At the GGA-PBE level, K3Ag6NbP2S12 (I222, orthorhombic) shows a Nb–neighbour distance averaged over the 4 closest atoms of 2.293 angstrom.
At the GGA-PBEsol level, LaYTaNbO8 (C2, monoclinic) shows a Nb–neighbour distance averaged over the 4 closest atoms of 1.888 angstrom and a Ta–neighbour distance averaged over the 4 closest atoms of 1.909 angstrom.
According to r²SCAN, M-yttrium orthoniobate has a Nb–neighbour distance averaged over the 4 closest atoms of 1.886 angstrom.